Computed values

| Crystal | Symmetry | Theory | Result |
|---|---|---|---|
| Al(TeO<sub>3</sub>)F | P2<sub>1</sub>/c, monoclinic | r2SCAN | average Bader volume of Al 3.2 Å³; average Bader volume of Te 16.1 Å³; average Bader volume of O 13.9 Å³; average Bader volume of F 12.0 Å³ |
| CdNi2TeO6 | R3 | r2SCAN+U | average Bader volume of Cd 13.8 Å³; average Bader volume of Ni 9.1 Å³; average Bader volume of Te 8.9 Å³; average Bader volume of O 12.0 Å³ |
| ZrNi<sub>2</sub>Ga<sub>3</sub> | P6/mmm, hexagonal | r2SCAN | average Bader volume of Zr 15.4 Å³; average Bader volume of Ni 13.5 Å³; average Bader volume of Ga 14.6 Å³ |
| CsK<sub>3</sub>ZnBi<sub>2</sub> | P6<sub>3</sub>/mmc, hexagonal | r2SCAN+rVV10 | average Bader volume of Cs 45.5 Å³; average Bader volume of K 26.2 Å³; average Bader volume of Zn 31.1 Å³; average Bader volume of Bi 67.8 Å³ |